DFT results

| Compound | Case | Theory | Remark | Transition-state energy relative to the adsorbed reactant [eV] |
|---|---|---|---|---|
| reaction Ru(Me-amd)(CO)2* → Ru(Me-amd)(CO)* + CO* on Ru(10-11) | Me-amd: N,N'-dimethylacetamidinate | r2SCAN+rVV10//rev-vdW-DF2 | the same calculation in rev-vdW-DF2 missed its lab check | 0.38 |
| the reaction CHCHCH* → C2H2* + CH* on Mo(110) | - | optB88-vdW//rev-vdW-DF2 | the same calculation in rev-vdW-DF2 missed its lab check | 0.18 |